Formula & System & Method & Remark & Fermi level position above the GaN VBM where the stable charge state changes between +1 and -1 [eV] \\
\hline
Ga_Si defect near the interface of Si$_{3}$N$_{4}$ with the polar faces of GaN & 4.0 Å deep in a-Si$_{3}$N$_{4}$ on Ga-face GaN (0001), interface 1, 4 N neighbours & r2SCAN & one site in one model; one charge is only metastable; the glass itself may hold the carrier; its rebonding leaves an atom further out short of a bond; involves a charge at which the stack's own anions bond to each other; the same calculation in HSE06 missed its lab check & 0.39 \\